First-principles data

compound	case	method	Bader charge on the reacting Ru atom in the transition state [e]	Bader charge on the reacting C atom in the transition state [e]	Bader charge on the reacting H atom in the transition state [e]
bare Ru(0001)	reaction Hf(NMe2)4 → C8H23HfN4* + H* (by C-H scission; Hf(NMe2)4 = tetrakis(dimethylamido)hafnium) at a full inhibitor layer of trimethylamine (bound by NMe3 → C3H8N* + ½ H2; 3.2 per nm²), less one molecule per cell,, 1.57 nm² cell	r²SCAN+rVV10	0.05	0.24	-0.07